{"compound": "Mg6ZnSe3Te4", "space_group": "R3m", "method": "r²SCAN", "hole effective mass (harmonic mean over directions) [m₀]": 0.502}
{"compound": "ordered MgSe0.5Te0.5", "space_group": "R-3m", "method": "r²SCAN", "hole effective mass (harmonic mean over directions) [m₀]": 0.346, "energy per atom referenced to the P3m1 structure [meV per atom]": 53.00}
{"compound": "Cu3CsSSe", "space_group": "P3m1", "method": "GGA-PBEsol", "hole effective mass (harmonic mean over directions) [m₀]": 0.573, "isotropic shear modulus μ (Hill approximation) [GPa]": 9.68, "E_Hill [GPa]": 24.82, "single-crystal elastic constant C11 [GPa]": 38.26, "single-crystal elastic constant C12 [GPa]": 12.14}
{"compound": "VCsOBr3Cl", "space_group": "P1", "method": "GGA-PBEsol", "remark": "doubtful", "hole effective mass (harmonic mean over directions) [m₀]": 1.837}
{"compound": "AgSr2As", "space_group": "Fm-3m", "method": "r²SCAN", "remark": "doubtful: the gap is so narrow that the bands may be inverted", "hole effective mass (harmonic mean over directions) [m₀]": 0.114}
{"compound": "YInSc2N4", "space_group": "Cmmm", "method": "GGA-PBEsol", "remark": "doubtful: two programs disagree under PBEsol", "hole effective mass (harmonic mean over directions) [m₀]": 0.744}
{"compound": "ZnSc2SiO6", "space_group": "R3", "method": "r²SCAN+D3(BJ)", "hole effective mass (harmonic mean over directions) [m₀]": 1.533}
{"compound": "Zn4BeTe5", "space_group": "R3m", "method": "r²SCAN", "hole effective mass (harmonic mean over directions) [m₀]": 0.261}
{"compound": "SiSbTe3", "space_group": "R-3", "method": "rVV10", "remark": "doubtful: the gap is so narrow that the bands may be inverted", "hole effective mass (harmonic mean over directions) [m₀]": 0.233}
{"compound": "Au2KRbC4", "space_group": "P-4m2", "method": "optB88-vdW", "remark": "doubtful", "hole effective mass (harmonic mean over directions) [m₀]": 0.736}
{"compound": "HgAg2GeS2Te2", "space_group": "C2", "method": "r²SCAN", "hole effective mass (harmonic mean over directions) [m₀]": 0.642}
{"compound": "Ti2Sn3S10", "space_group": "P-3m1", "method": "rVV10", "hole effective mass (harmonic mean over directions) [m₀]": 0.903}
{"compound": "In2ZnS2Te2", "space_group": "P1", "method": "r²SCAN", "hole effective mass (harmonic mean over directions) [m₀]": 0.318, "frequency of the highest optical mode at Γ in the computed cell [cm^-1]": 300.3}
{"compound": "AlIn3SbAs3", "space_group": "Amm2", "method": "r²SCAN", "remark": "doubtful: the gap is so narrow that the bands may be inverted", "hole effective mass (harmonic mean over directions) [m₀]": 0.076}
{"compound": "HgSiF6", "space_group": "R-3", "method": "HSE", "remark": "doubtful", "hole effective mass (harmonic mean over directions) [m₀]": 2.838}
{"compound": "YKFr2Br6", "space_group": "Fm-3m", "method": "MS1", "remark": "doubtful", "hole effective mass (harmonic mean over directions) [m₀]": 2.074}